RbGaTe₂ (I4/mcm, tetragonal) was studied in r2SCAN+rVV10, where its computed least direct gap equals 1.38 eV. Rh₂Pd₆Zn₆Te (P4mm, tetragonal) was studied in HSE06 hybrid DFT, where its computed band gap equals 0.00 eV. Within r2SCAN meta-GGA, β-AgI is found to have an electronic permittivity by r2SCAN of 4.67. When it is measured, the electronic permittivity is 4.2 (β (wurtzite)). Ni₂GaSi₃H (Aem2, orthorhombic) (non-spin-polarized) was studied in r2SCAN meta-GGA, where its volume equals 11.9 Å³ per atom. Within r2SCAN+rVV10, Rb2PtSn3 (P-62m) is found to have a computed band gap of 0.00 eV. Within r2SCAN meta-GGA, LaPt₂Si (I4₁/amd, tetragonal) is found to have an energy of formation of -1.24 eV per atom. Within r2SCAN meta-GGA, KTlTiO₃ (Pbcm, orthorhombic) is found to have a net moment of 0.00 μB per atom. Rb₃LaIrO₆ (R3̄c, rhombohedral) was studied in HSE06 hybrid DFT, where its computed band gap equals 2.05 eV. GeSi₈ (F4̄3m, cubic) was studied in HSE06 hybrid DFT, where its energy of formation equals 0.01 eV per atom. Within r2SCAN meta-GGA, full-Heusler MnCo₂As is found to have a net moment of 1.50 μB per atom. Within HSE06 hybrid DFT, Ge₄Te₃S (P2/c, monoclinic) is found to have a computed least direct gap of 0.75 eV and a computed band gap with spin-orbit coupling of 0.64 eV. The (100) surface of Ga2AlP3 (Cmc21) was studied in r2SCAN meta-GGA, where its ionization potential equals 5.79 eV. Zn₂SnSiAs₄ (I4̄, tetragonal) was studied in r2SCAN meta-GGA, where its volume equals 23.3 Å³ per atom. Within r2SCAN meta-GGA, a (101̄1)-oriented B₆O₃N₄ surface (P6̄2m, hexagonal) is found to have a surface energy of 1.85 J/m². NiIn3 (I4/mmm) was studied in r2SCAN meta-GGA, where its net moment equals 0.00 μB per atom. Within r2SCAN meta-GGA, Hf₃V₆C₈ (P3̄1m, trigonal) (non-spin-polarized) is found to have a shear modulus of 176 GPa and a Young's modulus of 424 GPa.